Simulation summary

With DFT (PBEsol), we obtain for the TaCo2Ni(1 0 0) surface [I-4m2] (thickness t = 9.0 Å) an electronic DOS in a window of about ±0.2 eV centered on the Fermi energy of 1.206 states/eV per atom, a spin polarisation of the electronic states near the Fermi level of -36.49 % and a largest local spin magnetic moment μ_spin of 1.507 μB.